crystal, space group, method, theoretical band gap Eg [eV]
intermetallic WMo2Co2, No. 107, HSE06, 0.0